Simulation summary

Task: estimate the r2SCAN meta-GGA result for tetragonal HfZnNi [I4mm].
Answer: ρ_calc 11.15 g/cm³, mean nearest-neighbour (NN) spacing 2.632 angstrom, unit cell dimension a 3.236 angstrom, lattice parameter c 8.604 angstrom and avg. NN distance at the Zn site (10 neighbors) 2.733 angstrom

Task: estimate the HSE06 hybrid DFT result for cubic BaSrSn [F4̄3m].
Answer: ρ_calc 4.081 g/cm³, mean nearest-neighbour (NN) spacing 3.568 angstrom, unit cell dimension a 8.239 angstrom and avg. NN distance at the Sn site (8 neighbors) 3.568 angstrom